Q: What does r2SCAN + SOC give for NaBaScBr6 (P-31c)?
A: The valence-band spin-splitting energy is 0.00 meV, the valence-band spin-splitting strength α_v is 0.00 eV Å, the spin-splitting energy ΔE (CB) is 0.00 meV and the spin-splitting parameter α of the conduction band is 0.00 eV Å.

Q: What does DFT (r2SCAN) give for ScZr12In3 (P4/mmm)?
A: The average QTAIM charge of Sc is 1.19 e, the average QTAIM charge of Zr is 0.27 e and the average QTAIM charge of In is -1.48 e.

Task: estimate the r2SCAN+rVV10 result for C10H4O2S4 (P-1).
Answer: average Bader volume of C 9.5 Å³, average Bader volume of H 6.1 Å³, average Bader volume of O 18.1 Å³ and average Bader volume of S 24.0 Å³

Task: estimate the r2SCAN shifted to the HSE06 gap result for CaNp(PO4)2 (C2).
Answer: n (λ = 589 nm, E at 4° to a) 1.76, n(589 nm, E nearly ⊥ ac) 1.80 and refractive index at 589 nm for light polarized along c 1.82

Task: estimate the r2SCAN+rVV10 shifted to the HSE06 gap result for KSrSmBr6 (P-31c).
Answer: long-wavelength refractive index 1.73, optical dielectric constant 2.99, index of refraction n for 589 nm light 1.76, birefringence Δn at long wavelengths 0.015, birefringence at 589 nm 0.016 and Abbe coefficient 31

Task: estimate the DFT (r2SCAN) result for PdSnTe (Pbca).
Answer: volume per atom 24.0 Å³/atom

Q: What does r2SCAN+rVV10 give for Sn4SbTeSe2 (P2/m)?
A: The average QTAIM charge of Sn is 0.73 e, the average QTAIM charge of Sb is -0.56 e, the average QTAIM charge of Te is -0.67 e and the average QTAIM charge of Se is -0.85 e.

Task: estimate the hybrid DFT (HSE06) result for C28H24CoN4O10 (P-1).
Answer: calculated smallest direct gap 2.78 eV

Task: estimate the DFT (r2SCAN) result for Mo4SnGeC2 (P-6m2).
Answer: ε_2 at 3 eV excluding the intraband (Drude) term 12 and ε_2 at 5 eV excluding the intraband (Drude) term 15

Task: estimate the DFT (r2SCAN) result for Sc4MgGa5 (P4/mmm).
Answer: reflectance at a wavelength of 450 nm 58 %, reflectance at a wavelength of 550 nm 58 %, reflectance at a wavelength of 633 nm 61 % and reflectance at a wavelength of 650 nm 61 %

Q: What does DFT (r2SCAN) give for Zr3Ni4Ge4 (Immm)?
A: The zz component of the Ni electric-field-gradient tensor in its principal axis system is 0.97 ×10²¹ V/m², the EFG asymmetry parameter η at the Ni site is 0.61, the absolute value of eQV_zz/h at the nickel nucleus is 3.79 MHz and the highest Ni NQR frequency is 2.01 MHz.

Task: estimate the DFT (r2SCAN) result for Y2Ni16Zn (R3m).
Answer: worst-axis resistivity scaling figure of merit ρ_0 × λ 18.1 ×10⁻¹⁶ Ω m² and transport spin polarization 66 %